First-principles data

According to r2SCAN+rVV10 with HSE06 band edges, P6<sub>3</sub>/mmc MoSe<sub>2</sub>(0001) contacted by Fd-3m LaMg<sub>2</sub>(111) (remark: this method failed a lab check: a barrier's change between two metals on one substrate) has an electron barrier height of 0.45 eV and a hole barrier height of 0.95 eV.
According to r2SCAN+rVV10, P-3m1 BaMg2As2(0001) on Cmc21 HfGeTe4(010) has an interfacial work of separation of 0.26 J/m2, a d<sub>min</sub> (film–substrate) of 2.89 Å and an interface dipole of -0.09 eV.
At the r2SCAN+rVV10 level, a film of I4<sub>1</sub>/amd ZrSiO<sub>4</sub>(110) on Fm-3m MgO(100) shows an interfacial work of separation of 0.85 J/m2, a d<sub>min</sub> (film–substrate) of 2.09 Å and an interface dipole of 1.21 eV.
According to r2SCAN+rVV10 with HSE06 band edges, P-42<sub>1</sub>m BaTe<sub>3</sub>(001) with an I-42d CaGeN<sub>2</sub>(001) overlayer has a valence-band offset (CaGeN<sub>2</sub> minus BaTe<sub>3</sub>) of -0.95 eV and a conduction-band offset (CaGeN<sub>2</sub> minus BaTe<sub>3</sub>) of 1.68 eV.